rhombohedral C1 N1 Ti1 Zr1 [R3m, No. 160], neutral Ti vacancy (V_{Ti}), periodic cell with 28 atoms
functional: DFT (PBEsol)
density of states within about 0.4 eV of the Fermi level: 0.213 states/eV per atom